DFT results

* Ta4Nb2AsPC4 in Cm: r2SCAN density of states within about 0.4 eV of the Fermi level 0.473 states/eV per atom, energy of mixing from Ta2NbPC2 and Ta2NbAsC2 in the Pm structure -0.637 meV/atom
* Mn2FeCo5 in C2/m: PBEsol density of states within about 0.4 eV of the Fermi level 1.272 states/eV per atom, spin polarisation near the Fermi level -21.00 %, largest spin moment on one atom 2.614 μB, energy of mixing from MnFe3 and MnCo3 in the R-3m structure -5.733 meV/atom
* Sc9B3In2Sn in P-3m1: PW91 volume 20.4 Å³/atom
* InAl2AsBi2 in Cm: SevenNet-0 (machine-learned potential) formation energy -0.08 eV/atom